DFT results

Calculations on V_O with 2 added F near the a-HfO2/a-In3GaZn2O8 interface (d_int = 6.4 Å (in a-In3GaZn2O8, from interface #1)) with HSE06 (remark: one site in one model; shallow levels aren't counted) yield a stable charge across the gap of amorphous In3GaZn2O8 of 0.00 e. With TASK, we obtain for Hf on In's site near the interface of amorphous Al2O3 on amorphous In3GaZn2O8 (2.4 Å into the amorphous In3GaZn2O8 from interface 1) (remark: one site in one model; shallow levels aren't counted) a stable charge across the gap of amorphous In3GaZn2O8 of 1 e.